Computed values

| crystal | symmetry | case | observed | theory | calculated band gap [eV] |
|---|---|---|---|---|---|
| Sc$_{2}$GeTe$_{4}$ (001) | P$\bar{1}$ | 6.4 Å slab | - | PBEsol | 0.00 |
| HfS2Br2 | C2/m | sheet, 2 layers | - | HSE06+D3 | 2.69 |
| Nb4V2Mo3 | P-3m1 | (11-20) surface, 9.0 Å film | - | PBEsol | 0.00 |
| CdO (100) | I4/m | 9.0 Å slab | bulk CdO (Fm-3m): optical gap 2.1 eV (mostly optical gaps, may exceed electronic gap) | HISS | 2.14 |
| CoTeBr | Pmmn | - | - | rVV10 | 0.00 |
| Cu$_{3}$Hf | Pmmn | - | - | r²SCAN | 0.00 |
| TeAsI | P2$_{1}$/m | ultrathin sheet, 2 layers thick | - | GW (G₀W₀@r2SCAN) | 1.74 |
| Pd$_{5}$PtGeSi$_{2}$ (010) | Amm2 | 16.7 Å slab | - | HSE12s | 0.00 |
| Ni$_{3}$B (100) | Cmcm | 6.8 Å slab | bulk Ni3B (Pnma): band gap 0 eV (a metal, no gap) | HSE06 | 0.00 |
| Sc4Pd2AgIn | R-3m | - | - | r2SCAN+rVV10 | 0.00 |
| HfNb2VN4 | P3m1 | (11-20) surface, 7.4 Å film | - | PBEsol | 0.00 |
| Ru2Co3 | - | (001) film, about 13 Å thick ({110} on the underlying cubic axes), with Pd for the outermost Ru | - | PBEsol | 0.00 |